Calculated properties

Task: estimate the r²SCAN result for an interstitial N atom in cubic C (Fd$\bar{3}$m) (neutral charge state with 1 unpaired electron).
Answer: on-site force constant of N along the softest direction 11.4 eV/Å², intermediate principal value of the onsite force-constant tensor Φ$_{ii}$ of the nitrogen atom 69.8 eV/Å² and on-site force constant of N along the stiffest direction 108 eV/Å²

Task: estimate the r²SCAN result for a N-for-Ge substitution in zincblende GeSi (F$\bar{4}$3m) (ordered model, q = -1, N relaxed off-site) (remark: its structure depends on the supercell's size).
Answer: on-site force constant of N along the softest direction 4.6 eV/Å², intermediate principal value of the onsite force-constant tensor Φ$_{ii}$ of the nitrogen atom 18.4 eV/Å² and on-site force constant of N along the stiffest direction 18.9 eV/Å²

Q: What does r²SCAN give for a N-for-O substitution in alpha-Al$_2$O$_3$ (neutral charge state with 1 unpaired electron)?
A: The on-site force constant of N along the softest direction is 10.9 eV/Å², the intermediate principal value of the onsite force-constant tensor Φ$_{ii}$ of the nitrogen atom is 19.3 eV/Å² and the on-site force constant of N along the stiffest direction is 25.9 eV/Å².

Q: What does PBEsol give for a N-for-P substitution in zincblende AlP (F$\bar{4}$3m) (uncharged)?
A: The N self-force constant (same in all directions) is 12.0 eV/Å².

Q: What does PBEsol give for N on O's site in rutile SnO2 (P42/mnm) (charge -1)?
A: The on-site force constant of N along the softest direction is 2.6 eV/Å², the intermediate principal value of the onsite force-constant tensor Φ$_{ii}$ of the nitrogen atom is 22.5 eV/Å² and the on-site force constant of N along the stiffest direction is 33.2 eV/Å².

Q: What does PBEsol give for interstitial N in 4H-SiC (P63mc) (4H polytype, neutral, 1 unpaired electron) (remark: from a small supercell, whose images affect the defect strongly)?
A: The on-site force constant of N along the softest direction is 4.3 eV/Å², the intermediate principal value of the onsite force-constant tensor Φ$_{ii}$ of the nitrogen atom is 42.1 eV/Å² and the on-site force constant of N along the stiffest direction is 50.3 eV/Å².

Q: What does HSE06 give for a N-for-O substitution in wurtzite ZnO (q = -1)?
A: The on-site force constant of N along the softest direction is 17.9 eV/Å², the intermediate principal value of the onsite force-constant tensor Φ$_{ii}$ of the nitrogen atom is 19.4 eV/Å² and the on-site force constant of N along the stiffest direction is 19.4 eV/Å².

Task: estimate the HSE06 result for a N-for-O substitution in beta-Ga$_2$O$_3$ (threefold-coordinated O site (two tetrahedral Ga neighbors), -1 charge state).
Answer: on-site force constant of N along the softest direction 4.7 eV/Å², intermediate principal value of the onsite force-constant tensor Φ$_{ii}$ of the nitrogen atom 33.9 eV/Å² and on-site force constant of N along the stiffest direction 35.5 eV/Å²

Task: estimate the HSE06 result for a N-for-O substitution in bixbyite In$_2$O$_3$ (q = +3, 2S = 2, with off-center relaxation of N) (remark: rough, as an atom is too loosely held to be harmonic).
Answer: on-site force constant of N along the softest direction 2.4 eV/Å², intermediate principal value of the onsite force-constant tensor Φ$_{ii}$ of the nitrogen atom 5.5 eV/Å² and on-site force constant of N along the stiffest direction 60.6 eV/Å²

Q: What does r²SCAN give for an interstitial N atom in zincblende BP (F$\bar{4}$3m) (q = +1)?
A: The on-site force constant of N along the softest direction is 5.2 eV/Å², the intermediate principal value of the onsite force-constant tensor Φ$_{ii}$ of the nitrogen atom is 34.1 eV/Å² and the on-site force constant of N along the stiffest direction is 47.6 eV/Å².

Q: What does r²SCAN give for an interstitial N atom in zincblende GaAs (q = -1) (remark: rough, as an atom is too loosely held to be harmonic)?
A: The on-site force constant of N along the softest direction is 0.9 eV/Å², the intermediate principal value of the onsite force-constant tensor Φ$_{ii}$ of the nitrogen atom is 18.9 eV/Å² and the on-site force constant of N along the stiffest direction is 31.6 eV/Å².

Task: estimate the r²SCAN result for an interstitial N atom in c-BAs (q = -1) (remark: rough, as an atom is too loosely held to be harmonic).
Answer: on-site force constant of N along the softest direction 1.3 eV/Å², intermediate principal value of the onsite force-constant tensor Φ$_{ii}$ of the nitrogen atom 13.1 eV/Å² and on-site force constant of N along the stiffest direction 66.2 eV/Å²

Q: What does PBEsol give for a N-for-O substitution in argutite (GeO$_2$) (neutral charge state with 1 unpaired electron)?
A: The on-site force constant of N along the softest direction is 7.8 eV/Å², the intermediate principal value of the onsite force-constant tensor Φ$_{ii}$ of the nitrogen atom is 21.0 eV/Å² and the on-site force constant of N along the stiffest direction is 30.9 eV/Å².

Task: estimate the PBEsol result for a N-for-P substitution in zincblende InP (F$\bar{4}$3m) (uncharged).
Answer: N self-force constant (same in all directions) 10.4 eV/Å²

Task: estimate the PBEsol result for an interstitial N atom in Si-I (q = +1) (remark: from a small supercell, whose images affect the defect strongly; rough, as an atom is too loosely held to be harmonic).
Answer: on-site force constant of N along the softest direction 2.8 eV/Å², intermediate principal value of the onsite force-constant tensor Φ$_{ii}$ of the nitrogen atom 27.3 eV/Å² and on-site force constant of N along the stiffest direction 27.4 eV/Å²